DFT results

Task: estimate the SevenNet-0 (machine-learned potential) result for Hf₂TiNbN₄ (Cmmm) (-0.5% biaxial strain in the (001) plane).
Answer: strain-induced change in total energy 0.678 meV per atom and mean biaxial stress (tension positive) -1.939 GPa

Task: estimate the GGA-PBE result for InGaO₃ (Cm) (-3% biaxial strain in the (100) plane).
Answer: strain-induced change in total energy 12.29 meV per atom and mean biaxial stress (tension positive) -5.077 GPa

Task: estimate the Stillinger-Weber (force field) result for Hg₅Se₄Te (I4̄m2) (+1% uniaxial strain along [100]).
Answer: strain-induced change in total energy 0.423 meV per atom and stress along the uniaxial loading direction (positive for tension) 0.468 GPa

Task: estimate the BLYP result for Al2NP (R3m) (+1.6% uniaxial strain along [1-100], other dimensions held).
Answer: strain-induced change in total energy 2.113 meV per atom and stress along the uniaxial loading direction (positive for tension) 2.589 GPa

Task: estimate the GGA-PBE result for Li4AgF5 (R-3m) (+3% biaxial strain in the (0001) plane).
Answer: strain-induced change in total energy 6.351 meV per atom and mean biaxial stress (tension positive) 3.751 GPa

Task: estimate the PET-OMat-S (machine-learned potential) result for In₃Ga₂AlN₆ (P3m1) (-1.5% uniaxial strain along [11-20]).
Answer: strain-induced change in total energy 1.885 meV per atom and stress along the uniaxial loading direction (positive for tension) -2.977 GPa

Task: estimate the EAM (force field) result for Co₂AgPd (P6̄m2) (-0.8% uniaxial strain along [1-100]).
Answer: strain-induced change in total energy 0.422 meV per atom and stress along the uniaxial loading direction (positive for tension) -1.229 GPa

Task: estimate the SevenNet-l3i5 (machine-learned potential) result for InAlGa₂O₆ (Cm) (+1.2% uniaxial strain along [100]).
Answer: strain-induced change in total energy 0.672 meV per atom and stress along the uniaxial loading direction (positive for tension) 1.533 GPa

Q: What does DFT-LDA give for h-BN (+2% uniaxial strain along [11-20])?
A: The strain-induced change in total energy is 9.087 meV per atom and the stress along the uniaxial loading direction (positive for tension) is 16.49 GPa.

Task: estimate the CHGNet 0.3.0 (machine-learned potential) result for hexagonal Rb3Sb (P63/mmc) (-2.4% biaxial strain in the (0001) plane).
Answer: strain-induced change in total energy 3.000 meV per atom and mean biaxial stress (tension positive) -0.393 GPa

Task: estimate the MACE-MPA-0 (machine-learned potential) result for IrAl₂ (P4/mmm) (+1.5% uniaxial strain along [110], other dimensions held).
Answer: strain-induced change in total energy 2.615 meV per atom and stress along the uniaxial loading direction (positive for tension) 3.225 GPa

Q: What does MACE-MPA-0+D3(BJ) (machine-learned potential) give for CdZnGa₄O₈ (F4̄3m) (-1.2% uniaxial strain along [110])?
A: The strain-induced change in total energy is 0.856 meV per atom and the stress along the uniaxial loading direction (positive for tension) is -2.056 GPa.

Task: estimate the r²SCAN result for PbBaZr₂O₆ (P4/mmm) (+1% uniaxial strain along [100]).
Answer: strain-induced change in total energy 1.113 meV per atom and stress along the uniaxial loading direction (positive for tension) 2.647 GPa

Task: estimate the PBE+D3(BJ) result for As₂Se₃ (C2/m) (-2% uniaxial strain along [001]).
Answer: strain-induced change in total energy 1.452 meV per atom and stress along the uniaxial loading direction (positive for tension) -0.976 GPa

Task: estimate the r2SCAN+SOC result for SnSi2CGe2 (P3m1) (+2% biaxial strain in the (0001) plane, other dimensions held).
Answer: strain-induced change in total energy 11.04 meV per atom and mean biaxial stress (tension positive) 4.343 GPa

Q: What does GGA-PBEsol give for W2MoSi6 (C222) (+1.5% uniaxial strain along [100])?
A: The strain-induced change in total energy is 3.565 meV per atom and the stress along the uniaxial loading direction (positive for tension) is 5.682 GPa.